Task: estimate the DFT-r2SCAN result for Sc₆Pd₂In (Immm).
Answer: ratio of absorption cross-section to particle volume for a small sphere suspended in water at wavelengths of 400 to 700 nm 22 μm²/μm³ and ratio of absorption cross-section to particle volume for a small sphere suspended in water at wavelengths of 700 to 1350 nm 5.2 μm²/μm³

Task: estimate the r2SCAN+rVV10 result for the 119Sn Mössbauer resonance in AuSn₆Se₃S₂ (C2/m).
Answer: average isomer shift relative to CaSnO₃ or SnO₂ 3.28 mm/s

Task: estimate the r2SCAN+rVV10 result for SrIn₂Bi (P4/mmm).
Answer: In quadrupolar coupling magnitude 132 MHz, highest NQR transition frequency for In 21.3 MHz, principal component of the electric field gradient at the bismuth site 57.6 ×10²¹ V/m², asymmetry parameter η of the Bi EFG tensor 0.00, Bi quadrupolar coupling magnitude 587 MHz and highest NQR transition frequency for Bi 97.9 MHz

Task: estimate the DFT-r2SCAN result for Ti₂IrAuAl₂ (P6̄m2).
Answer: magnitude of the Ti spin magnetic moment with spin-orbit coupling 0.44 Bohr magnetons

Q: What does DFT-r2SCAN give for Mg₂Pt₃Si₅ (Cmc2₁)?
A: The ratio of absorption cross-section to particle volume for a small sphere suspended in water at wavelengths of 400 to 700 nm is 14 μm²/μm³ and the ratio of absorption cross-section to particle volume for a small sphere suspended in water at wavelengths of 700 to 1350 nm is 5.7 μm²/μm³.

Q: What does r2SCAN shifted to the HSE06 gap give for NaIn₂SbO₆ (R3)?
A: The long-wavelength limit of the optical refractive index n∞ is 1.90, the high-frequency dielectric constant is 3.61, the refractive index at 589 nm is 1.94, the long-wavelength birefringence is 0.026, the birefringence value (Δn) at λ = 589 nm is 0.026 and the Abbe number (νd) is 28.

Task: estimate the r2SCAN+rVV10 result for InAsSe (Pnma).
Answer: As quadrupolar coupling magnitude 87.6 MHz, highest NQR transition frequency for As 49.0 MHz, principal component of the electric field gradient at the selenium site -5.85 ×10²¹ V/m² and asymmetry parameter η of the Se EFG tensor 0.07

Q: What does DFT-r2SCAN give for Hf₂Pd₃Zn₂ (C2/m)?
A: The minimum Pd–Zn interatomic distance is 2.53 Å and the minimum Hf–Pd interatomic distance is 2.70 Å.

Task: estimate the DFT-r2SCAN result for Y₁₁Sn₁₀ (I4/mmm).
Answer: volume 27.6 Å³/atom

Task: estimate the DFT-r2SCAN result for ZrCoRhAl (F4̄3m).
Answer: Zr 4d orbital occupancy per atom 3.1, centroid of the occupied Zr 4d PDOS (EF = 0) -2.89 eV, Co 3d orbital occupancy per atom 7.8, centroid of the occupied Co 3d PDOS (EF = 0) -2.16 eV, Rh 4d orbital occupancy per atom 8.3 and centroid of the occupied Rh 4d PDOS (EF = 0) -3.17 eV

Q: What does r2SCAN+rVV10 give for C₈H₁₀N₂O₇S (P1̄)?
A: The CBM effective mass is 14.00 m_0.

Task: estimate the r2SCAN+U result for LiSrNiF6 (P-31c).
Answer: conduction-band density-of-states effective mass 18 m_0, Nc at 300 K 1.9e+21 cm^-3, energy of the next same-spin conduction band above the lowest conduction band 1.39 eV, mh* 16 m_0, hole density-of-states effective mass 17 m_0 and effective valence band density of states (300 K) 1.8e+21 cm^-3

Q: What does DFT-r2SCAN give for BaAg5Ga7 (Imm2)?
A: The ε′(633 nm) is -14 and the optical dielectric constant (imaginary part, 633 nm) is 24.

Task: estimate the DFT-r2SCAN result for Li₂Pd₃Ag₄ (C2/m).
Answer: volume 15.6 Å³/atom

Q: What does DFT-r2SCAN give for K₅Pb₂₄ (I4̄3m)?
A: The average K Bader charge is 0.74 e and the average Pb Bader charge is -0.15 e.

Q: What does DFT-r2SCAN give for Zr8CuAl2 (P4/mmm)?
A: The ħω_p is 2.64 eV, the RMS Fermi velocity is 2.87 ×10⁵ m/s, the product of resistivity and mean free path is 21.5 ×10⁻¹⁶ Ω m², the lowest free-carrier plasma energy is 2.16 eV, the maximum plasma frequency is 2.85 eV and the ρ0λ along the best axis is 18.6 ×10⁻¹⁶ Ω m².

Task: estimate the DFT-r2SCAN result for Tm2NiAs2 (P63/mmc).
Answer: ħω_p 2.10 eV, RMS Fermi velocity 4.03 ×10⁵ m/s, product of resistivity and mean free path 48.8 ×10⁻¹⁶ Ω m², lowest free-carrier plasma energy 1.71 eV, maximum plasma frequency 2.27 eV and ρ0λ along the best axis 43.9 ×10⁻¹⁶ Ω m²

Q: What does r2SCAN+rVV10 give for TlPbPrBr₆ (P3̄1c)?
A: The energy separation ΔE to the next valence band is 0.15 eV.

Task: estimate the r2SCAN+U+rVV10 result for TlPbCoCl₅ (C2/c).
Answer: net magnetization 0.00 Bohr magnetons per atom

Task: estimate the DFT-r2SCAN result for Ca4InAl (C2/c).
Answer: average Ca Bader charge 1.23 e, average In Bader charge -2.97 e and average Al Bader charge -1.94 e

Q: What does r2SCAN shifted to the HSE06 gap give for KGdP₂O₇ (C2)?
A: The long-wavelength limit of the optical refractive index n∞ is 1.59, the high-frequency dielectric constant is 2.53, the refractive index at 589 nm is 1.60, the long-wavelength birefringence is 0.012, the birefringence value (Δn) at λ = 589 nm is 0.012 and the Abbe number (νd) is 87.

Task: estimate the DFT-r2SCAN result for Y₆Co₂Ge (Immm).
Answer: average Y Bader charge 1.11 e, average Co Bader charge -2.15 e and average Ge Bader charge -2.35 e

Q: What does r2SCAN+U shifted to the HSE06 gap give for Co₃Mn₂Cr₃O₁₆ (Cm)?
A: The long-wavelength limit of the optical refractive index n∞ is 2.75, the high-frequency dielectric constant is 7.55, the refractive index at 589 nm is 3.20, the long-wavelength birefringence is 0.211, the birefringence value (Δn) at λ = 589 nm is 0.323 and the energy at which direct absorption first reaches 1 per micrometre is 2.10 eV.

Task: estimate the DFT-r2SCAN result for Sr4MgFe2O6S2 (P-4m2).
Answer: E_form -2.40 eV atom⁻¹

Q: What does DFT-r2SCAN give for Zr2Pt2Bi (P4/mbm)?
A: The mean Bader atomic volume of zirconium is 13.9 Å^3, the mean Bader atomic volume of platinum is 24.1 Å^3 and the mean Bader atomic volume of bismuth is 26.3 Å^3.

Task: estimate the DFT-r2SCAN result for La₂FeNiSi₄ (Amm2).
Answer: theoretical VBM–CBM gap 0.00 eV

Task: estimate the r2SCAN+rVV10 shifted to the HSE06 gap result for Tl₄YCl₇ (C2/m).
Answer: long-wavelength limit of the optical refractive index n∞ 1.99, high-frequency dielectric constant 3.95, refractive index at 589 nm 2.05, long-wavelength birefringence 0.075, birefringence value (Δn) at λ = 589 nm 0.093 and Abbe number (νd) 21

Task: estimate the r2SCAN+rVV10 result for C₄H₁₀CuN₂O₄ (C2/m).
Answer: shear modulus 10.3 GPa, Young modulus 27.8 GPa, lateral contraction ratio ν 0.35, D_calc 2.07 g/cm3, incompressibility K 29.4 GPa and AU 8.9

Q: What does r2SCAN+rVV10 shifted to the HSE06 gap give for KPrTe₄ (P4/nbm) (remark: 4f levels left out)?
A: The theoretical energy difference ΔE (absorption onset minus band gap) is 1.07 eV, the energy at which direct absorption first reaches 10 per micrometre is 2.07 eV, the coefficient of direct absorption for 589 nm light is 15 per μm and the theoretical maximum power conversion efficiency of a 0.5 μm thick solar cell from direct absorption is 8.2 %.

Q: What does DFT-r2SCAN give for Rh₄Cu₃ (I4/mmm)?
A: The theoretical VBM–CBM gap is 0.00 eV.

Q: What does DFT-r2SCAN give for Pd₄PtAu (P4/mmm)?
A: The imaginary part of the interband dielectric function at 3 eV is 11 and the imaginary part of the interband dielectric function at 5 eV is 4.7.

Q: What does DFT-r2SCAN give for Sc₂MoC₃ (Pbam)?
A: The CIELAB lightness L* is 70, the a* (CIELAB colour) is 4, the colour coordinate b* is 1 and the CIELAB chroma is 4.